Calculated properties

## Mo (space group Im-3m), Cu-Cl pair (Cu on Mo's site and Cl on Mo's site), 108-site supercell, 4.12 Å apart, on lattice sites 4.46 Å apart, sharing 3 host neighbours
DFT-r2SCAN results
excess relaxation volume of the pair over the two separated defects combined: 0.2 Å^3
largest shift in position of any host atom: 0.09 Å
Cu Bader charge: -0.38 e
d_min(Cu-Mo): 2.75 Å
offset Δr(Cu) from the lattice site: 0.01 Å
Cl Bader charge: -0.79 e